First-principles data

Crystal & Space group & System & Theory & Remark & Result \\
\hline
MnAg2Au6Cu2 & C2/m & - & vdW-DF2 & doubtful: it includes the strain energy of another functional's geometry & formation enthalpy 0.17 eV per atom \\
MoKCs₂F₆ & No. 225 & substitutional Ra impurity at the Cs site (Ra(Cs)), 1 in 6 & BEEF-vdW & - & net spin magnetisation per cell 7.999 μB; largest local spin magnetic moment μ_spin 2.553 μB \\
AlZn₃Pd₄Sr₂ & No. 115 & substitutional In impurity at the Al site (In(Al)), 1 in 4 & r²SCAN & - & N(E) within ~0.4 eV of EF 0.395 states/eV per atom \\
Al₃LaGe₂ & No. 194 & neutral missing Ge atom (v(Ge)), 48-atom cell & GGA-PBEsol & - & N(E) within ~0.4 eV of EF 0.445 states/eV per atom \\
CoMnGe & No. 189 & (101̄0) slab, 15.8 Å film & HSE & - & N(E) within ~0.2 eV of EF 0.165 states/eV per atom; spin polarization P close to the Fermi level 54.53 %; largest local spin magnetic moment μ_spin 4.017 μB \\
C15b Ni₄YMg & - & - & rVV10 & - & N(E) within ~0.4 eV of EF 0.914 states/eV per atom \\
Cu₂AgPt & No. 123 & (110) slab, 7.9 Å film & GGA-PBEsol & - & workfunction 4.93 eV \\
Ga₄Cu₃IrSr₂ & No. 115 & neutral Cu-on-Ga antisite defect (Cu(Ga)) (site 3 of 3), 30-atom cell, from the pure elements & PET-OMAD-S (machine-learned potential) & - & formation energy E_f 1.23 eV \\
NiFe₂As & No. 139 & (100) slab, 5.2 Å film & r²SCAN & - & magnetic moment 1.59 μB per atom \\
HgNiF₆ & No. 148 & substitutional Ga impurity at the Hg site (Ga(Hg)), 1 in 4 & r²SCAN & - & substitution energy E_sub -4.63 eV \\
Al6P2As3Sb & Pmm2 & neutral Al vacancy (site 2 of 6), 24-atom cell, from the pure elements & GGA-PBEsol & - & formation energy E_f 4.36 eV \\
Cu₄AuU & No. 216 & substitutional Zn impurity at the Cu site (Zn(Cu)), 25% Zn & GGA-PBEsol & not the ground state; doubtful & N(E) within ~0.4 eV of EF 1.210 states/eV per atom; net spin magnetisation per cell 2.016 μB; largest local spin magnetic moment μ_spin 1.882 μB \\
AlRuLa₂O₆ & No. 148 & (112̄0) slab, 11.1 Å film & r2SCAN+D3(BJ)-ATM & - & magnetic moment 0.10 μB per atom \\
CuRu₃Ta₂Ti₂ & No. 160 & (112̄0) slab, 10.9 Å film & HSE & doubtful: it includes the strain energy of another functional's geometry & surface energy γ 2.35 J m⁻² \\
Cd₂As₂O₇ & No. 2 & - & LAK & doubtful: it includes the strain energy of another functional's geometry & formation enthalpy -1.56 eV per atom \\
NiCoMn₂ & No. 119 & - & PBEsol+DMFT & - & largest local d moment surviving at long times in the paramagnet 2.122 μB; largest instantaneous d-shell magnetic moment 2.785 μB \\
NbTa₂Hf₂C₅ & No. 139 & (110) slab, 9.0 Å film & SevenNet-l3i5 (machine-learned potential) & - & surface energy γ 1.72 J m⁻² \\
Ga₄B₂P₄SbAs & No. 21 & - & GGA-PBEsol & - & formation energy referenced to the I4̄m2 phases of Ga₂BP₂As and Ga₂BP₂Sb 6.324 meV per atom \\
Hf2PdNi3Al2 & P3m1 & neutral Pd interstitial, 32-atom cell, from the pure elements & r²SCAN & - & formation energy E_f 0.26 eV \\
SnPd₂Ti & No. 139 & - & r²SCAN & - & average volume per atom 16.5 Å^3/atom \\
SnAg₃Se₄ & No. 121 & - & r²SCAN & - & N(E) within ~0.4 eV of EF 0.540 states/eV per atom \\
Mo₃Nb₂Ta & No. 38 & (010) slab, 8.0 Å film & WC & doubtful: it includes the strain energy of another functional's geometry & surface energy γ 3.40 J m⁻² \\
Rh₅Ir₄ & No. 139 & (100) slab, 8.1 Å film & HSE & doubtful: it includes the strain energy of another functional's geometry & surface energy γ 2.81 J m⁻² \\
InGa4P2Sb3 & Cm & As substituting for Sb (next to 2 Ga and 2 In), 1 in 9 & GGA-PBEsol & - & substitution energy E_sub -0.42 eV \\
Lu2Si2O7 & C2/m & Sn substituting for Lu, 1 in 6 & MACE-MPA-0 (machine-learned potential) & - & substitution energy E_sub 6.70 eV \\
VIr2Zn & P4/mmm & (110) surface, 5.9 Å film & HSE & doubtful: it includes the strain energy of another functional's geometry & surface energy γ 2.69 J m⁻² \\
Na4TcO5 & I4 & neutral Na vacancy, 30-atom cell & AM05 & - & N(E) within ~0.4 eV of EF 0.444 states/eV per atom \\
WAl5 & P6322 & Nb substituting for Al (site 3 of 3), 1 in 30 & r²SCAN & - & substitution energy E_sub 0.45 eV \\
FeMnGe & No. 59 & substitutional Os impurity at the Fe site (Os(Fe)), 1 in 8 & BEEF-vdW & doubtful: it includes the strain energy of another functional's geometry & substitution energy E_sub 0.94 eV \\
CrCa₃N₃ & No. 63 & neutral missing Ca atom (v(Ca)) (site 1 of 2), 28-atom cell & r²SCAN & - & N(E) within ~0.4 eV of EF 0.186 states/eV per atom; spin polarization P close to the Fermi level 48.02 %; net spin magnetisation per cell 2 μB \\
LaCa₄Sr₂ & No. 156 & (112̄0) slab, 5.8 Å film & r²SCAN & - & surface energy γ 0.50 J m⁻² \\
Ga₂PtMgSr & No. 44 & - & MACE-MPA-0 (machine-learned potential) & - & GH 23.30 GPa; Young's modulus E in the Hill approximation 60.60 GPa; Poisson's ratio (Voigt–Reuss–Hill average) 0.300; vL (polycrystal) 3.478 km/s; shear sound speed (polycrystalline) 1.858 km/s; θD from elastic constants 220.6 K \\